DFT results

MoAl5 intermetallic in R-3c / r²SCAN / D(E) averaged from about 0.4 eV below to about 0.4 eV above EF 0.253 states/eV per atom / energy difference ΔE with respect to the P321 phase 2.48 meV per atom
FeTi2Si2 (iron titanium silicide) in C2/m, biaxially strained by -1% in the (001) plane / GGA-PBEsol / D(E) averaged from about 0.2 eV below to about 0.2 eV above EF 0.542 states/eV per atom / strain energy per atom 3.695 meV per atom / average in-plane stress (σxx + σyy)/2 (tensile > 0) -3.795 GPa
Na2AlF5 (sodium aluminum fluoride) in Immm, using the Ag2AlF5 cell parameters / r²SCAN / calculated Eg (direct) 7.338 eV
ZnMg2Se2Te in I-4m2 / GGA-PBEsol / bulk modulus K 48 GPa
Ta4Mo3W in P4/mmm / r²SCAN / D(E) averaged from about 0.2 eV below to about 0.2 eV above EF 0.696 states/eV per atom
Ti4N3O in Cmmm, using the Ti4C3O cell parameters / HSE12s / D(E) averaged from about 0.2 eV below to about 0.2 eV above EF 0.299 states/eV per atom
murdochite-type MnMg6O8, uniaxial [001] strain of -0.5% / PBEsol+SOC / net magnetic moment μ 0.20 Bohr magnetons per atom
ScAl3N4 (scandium aluminum nitride) in R3m / DD-r²SCANH / calculated Eg (direct) 5.110 eV
C2H6N10O2 in P-1, P = 2 GPa / r²SCAN+D3(BJ) (remark: without LO-TO splitting) / highest optical phonon frequency at Γ 3054 cm^-1
TaNb2Cr4Mo intermetallic in Pmmm / GGA-PBEsol / average volume per atom 14.1 Å³ per atom
UAs2 (uranium arsenide) in Pnma, biaxially strained by +3.6% in the (100) plane / r²SCAN+SOC / D(E) averaged from about 0.4 eV below to about 0.4 eV above EF 0.850 states/eV per atom / largest local spin magnetic moment μ_spin 1.944 μ_B / maximum absolute m_orb over all atomic sites 1.230 μ_B; vs experimental value: unstrained UAs2 (P4/nmm): ordered moment = 1.6 μB (for U, 4.2 K)
TaPd7 in C2/m / GGA-PBEsol / average volume per atom 14.7 Å³ per atom
CoNi5 intermetallic in P-62m / GGA-PBEsol / volumetric mass density 9.382 g/cc / mean nearest-neighbor separation 2.446 Å / cell length a 4.244 Å / c-axis lattice parameter 3.999 Å / average distance from the Co site to its 12 nearest neighbors 2.449 Å
TiW2Mn intermetallic in P4/nmm, biaxially strained by +1.2% in the (001) plane / MGGAC / D(E) averaged from about 0.2 eV below to about 0.2 eV above EF 0.514 states/eV per atom
V7Ru in I4/mmm / HSE / average volume per atom 12.9 Å³ per atom
SrRhAs in P213 / rev-vdW-DF2 / D(E) averaged from about 0.4 eV below to about 0.4 eV above EF 0.337 states/eV per atom
W in Fd-3m, biaxially strained by +1.5% in the (001) plane / GFN1-xTB (tight binding) / strain energy per atom 4.518 meV per atom / average in-plane stress (σxx + σyy)/2 (tensile > 0) 2.224 GPa
ZrTiSe2S2 in P2/m / SCAN+rVV10 (remark: doubtful: it includes the strain energy of another functional's geometry) / formation energy from the elements -1.54 eV/atom
Ag2SrO2 (silver strontium oxide) in P-3m1, using the Na2SrO2 cell parameters / GGA-PBEsol / elastic stiffness coefficient c33 127.2 GPa / elastic stiffness coefficient c44 47.15 GPa / polycrystalline Poisson's ratio ν (Hill average) 0.367 / polycrystalline longitudinal elastic wave velocity vl 4.545 km/s / transverse sound velocity vt of the polycrystalline aggregate 2.082 km/s / θD^el 282.9 K
Au5Cu3 intermetallic in I4mm / EAM (force field) / elastic stiffness coefficient c44 58.90 GPa / polycrystalline Poisson's ratio ν (Hill average) 0.396 / polycrystalline longitudinal elastic wave velocity vl 3.433 km/s / transverse sound velocity vt of the polycrystalline aggregate 1.425 km/s / θD^el 194.0 K
In4PSb3 in R3m / LDA / D(E) averaged from about 0.2 eV below to about 0.2 eV above EF 0.053 states/eV per atom
Ta3Hf2W3 intermetallic in Immm / HISS / average volume per atom 18.1 Å³ per atom
La2Y3LuO9 (lanthanum yttrium lutetium oxide) in P3m1 / HSE06+BSE / refractive index at 589 nm including excitonic effects 2.146
chalcopyrite CuGaTe2 in I-42d, -0.5% uniaxial strain along [110] / HSE / calculated E_gap 1.34 eV; vs experimental value: unstrained CuGaTe2 (chalcopyrite, I-42d): band gap = 1.18 eV
MgZn3S4 in P3m1 / vdW-DF-cx / directionally averaged hole effective mass (harmonic mean) 0.489 m_e
Pt3Cu4 in R3m / HSE / calculated E_gap 0.00 eV
ZrNb3FeN5 in Imm2 / GGA-PBEsol / average volume per atom 10.5 Å³ per atom
YOI in R-3m, biaxially strained by -2.4% in the (0001) plane / rev-vdW-DF2 / electron effective mass m* 1.26 m_e
K3LuH2F4 in C2/m / PET-MAD-S 1.6 (machine-learned potential) / average volume per atom 18.6 Å³ per atom
RbAg2TlSe2 (rubidium silver thallium selenide) in P-3m1 / PET-OMat-S (machine-learned potential) / bulk modulus K 28 GPa
Al2Te3 (aluminum telluride) in I41md / revPBE0 / calculated Eg (direct) 3.391 eV; vs experimental value: Al2Te3 (hexagonal, P63mc): band gap = 2.3 eV
CrMnPt6 intermetallic in P4/mmm, biaxially strained by +1% in the (110) plane / r²SCAN (remark: doubtful) / strain energy per atom 3.231 meV per atom